DFT results

We ran mBEEF on Ca6Mg2O in Fm-3m and found that its density of states N(E) averaged over approximately E_F ± 0.2 eV is 0.627 states/eV per atom.

When a thin (100)-oriented layer of Ta3V2C5 (about 9 Å thick ({211} on the underlying cubic axes), with W for the outermost Ta) is calculated with OFR2, the density of states N(E) averaged over approximately E_F ± 0.2 eV is 0.438 states/eV per atom.